First-principles data

| Compound | Symmetry | Method | ε_1 at 633 nm | Im(ε) at 633 nm |
|---|---|---|---|---|
| Cu3Zn2Si | P63/mmc | r²SCAN | -4.7 | 37 |
| SrCu2Bi2 | P21/m | r2SCAN+rVV10 | 7.1 | 15 |
| ZnPt5Rh4 | P4/mmm | r²SCAN | -23 | 25 |
| Y2Pt4P3 | I-4m2 | r²SCAN | 3.8 | 15 |